DFT results

- carbon in #227, recoiling C atom, bonded to 4 C, 184-atom cell at 0 K, kicked along [-1 -0.32 -0.49], 54° from pointing at a bonded neighbour, on a line that passes 0.4 Å from the C atom 2.9 Å ahead: r2SCAN molecular dynamics farthest excursion of the struck atom (after a recoil of 11.9 eV) 0.96 Å, farthest excursion of the struck atom (after a recoil of 17.2 eV) 1.31 Å, farthest excursion of the struck atom (after a recoil of 20.6 eV) 1.56 Å, farthest excursion of the struck atom (after a recoil of 24.8 eV) 1.87 Å, farthest excursion of the struck atom (after a recoil of 29.7 eV) 2.39 Å, farthest excursion of the struck atom (after a recoil of 35.7 eV) 2.89 Å
- germanium in #227, recoiling Ge atom, bonded to 4 Ge, 144-atom cell at 0 K, kicked along [-0.04 -0.73 1], 35° from pointing at a bonded neighbour, on a line that passes 0.6 Å from the Ge atom 4.0 Å ahead: r2SCAN molecular dynamics farthest excursion of the struck atom (after a recoil of 20.6 eV) 5.45 Å, farthest excursion of the struck atom (after a recoil of 24.8 eV) 5.30 Å, farthest excursion of the struck atom (after a recoil of 29.7 eV) 5.44 Å, farthest excursion of the struck atom (after a recoil of 35.7 eV) 5.50 Å, farthest excursion of the struck atom (after a recoil of 42.8 eV) 5.56 Å, farthest excursion of the struck atom (after a recoil of 46.9 eV) 5.59 Å
- elemental silicon in #227, recoiling Si atom, bonded to 4 Si, 144-atom cell at 0 K, kicked along [-0.49 -1 -0.87], 56° from pointing at a bonded neighbour, on a line that passes 1.4 Å from the Si atom 3.6 Å ahead: r2SCAN molecular dynamics farthest excursion of the struck atom (after a recoil of 6.91 eV) 2.26 Å, farthest excursion of the struck atom (after a recoil of 8.29 eV) 2.66 Å, farthest excursion of the struck atom (after a recoil of 9.95 eV) 3.21 Å, farthest excursion of the struck atom (after a recoil of 11.9 eV) 5.06 Å, farthest excursion of the struck atom (after a recoil of 14.3 eV) 5.23 Å, farthest excursion of the struck atom (after a recoil of 17.2 eV) 5.43 Å
- trisilicon tetranitride, recoiling Si atom, β-Si3N4 structure, bonded to 4 N, 182-atom cell at 0 K, kicked about 3° off [11-20], 25° from pointing at a bonded neighbour, on a line that passes 0.7 Å from the N atom 1.6 Å ahead: r2SCAN molecular dynamics farthest excursion of the struck atom (after a recoil of 11.9 eV) 0.86 Å, farthest excursion of the struck atom (after a recoil of 17.2 eV) 1.18 Å, farthest excursion of the struck atom (after a recoil of 20.6 eV) 1.46 Å, farthest excursion of the struck atom (after a recoil of 24.8 eV) 1.88 Å, farthest excursion of the struck atom (after a recoil of 29.7 eV) 2.15 Å, farthest excursion of the struck atom (after a recoil of 35.7 eV) 2.42 Å
- Al2O3, recoiling Al atom, corundum structure, bonded to 6 O, 190-atom cell at 0 K, kicked about 3° off the line of one of its bonds, away from that neighbour, 14° from pointing at a bonded neighbour, 61° from the c axis, on a line that passes 0.5 Å from the O atom 1.9 Å ahead: r2SCAN molecular dynamics farthest excursion of the struck atom (after a recoil of 11.9 eV) 0.95 Å, farthest excursion of the struck atom (after a recoil of 17.2 eV) 1.23 Å, farthest excursion of the struck atom (after a recoil of 20.6 eV) 1.43 Å, farthest excursion of the struck atom (after a recoil of 24.8 eV) 1.64 Å, farthest excursion of the struck atom (after a recoil of 27.1 eV) 1.74 Å, farthest excursion of the struck atom (after a recoil of 29.7 eV) 1.87 Å
- hafnium(IV) oxide, recoiling O atom, monoclinic baddeleyite structure, axes a < b < c, β = 99°, bonded to 4 Hf, 192-atom cell at 0 K, kicked about 3° off the line of one of its bonds, towards that neighbour, 3° from pointing at a bonded neighbour, 53° from the c axis, on a line that passes 0.1 Å from the Hf atom 2.1 Å ahead: r2SCAN molecular dynamics (remark: the pseudopotentials are a few % off in the closest collision) farthest excursion of the struck atom (after a recoil of 32.6 eV) 3.77 Å, farthest excursion of the struck atom (after a recoil of 35.7 eV) 4.66 Å
- aluminium nitride in #186, recoiling Al atom, wurtzite structure, bonded to 4 N, 192-atom cell at 0 K, kicked about 3° off the line of one of its bonds, away from that neighbour, 67° from pointing at a bonded neighbour, 72° from the c axis, on a line that passes 1.3 Å from the Al atom 4.2 Å ahead: r2SCAN molecular dynamics farthest excursion of the struck atom (after a recoil of 29.7 eV) 4.01 Å
- carborundum in #216, recoiling C atom, bonded to 4 Si, 184-atom cell at 0 K, kicked about 3° off [100], 52° from pointing at a bonded neighbour, on a line that passes 0.2 Å from the C atom 4.3 Å ahead: r2SCAN molecular dynamics farthest excursion of the struck atom (after a recoil of 11.9 eV) 1.37 Å, farthest excursion of the struck atom (after a recoil of 14.3 eV) 2.02 Å, farthest excursion of the struck atom (after a recoil of 17.2 eV) 2.46 Å, farthest excursion of the struck atom (after a recoil of 18.8 eV) 4.04 Å, farthest excursion of the struck atom (after a recoil of 20.6 eV) 4.09 Å
- magnesium monoxide in #225, recoiling O atom, bonded to 6 Mg, 184-atom cell at 0 K, kicked about 3° off [211], 33° from pointing at a bonded neighbour, on a line that passes 1.1 Å from the Mg atom 1.8 Å ahead: r2SCAN molecular dynamics farthest excursion of the struck atom (after a recoil of 42.8 eV) 2.94 Å, farthest excursion of the struck atom (after a recoil of 51.4 eV) 3.86 Å, farthest excursion of the struck atom (after a recoil of 61.6 eV) 3.77 Å
- SiGe in #216, recoiling Si atom, bonded to 4 Ge, 144-atom cell at 0 K, kicked along [-1 -0.72 0.65], 11° from pointing at a bonded neighbour, on a line that passes 0.5 Å from the Ge atom 2.4 Å ahead: r2SCAN molecular dynamics farthest excursion of the struck atom (after a recoil of 6.91 eV) 0.82 Å, farthest excursion of the struck atom (after a recoil of 8.29 eV) 0.97 Å, farthest excursion of the struck atom (after a recoil of 9.95 eV) 1.10 Å, farthest excursion of the struck atom (after a recoil of 11.9 eV) 1.21 Å, farthest excursion of the struck atom (after a recoil of 14.3 eV) 1.27 Å, farthest excursion of the struck atom (after a recoil of 17.2 eV) 1.99 Å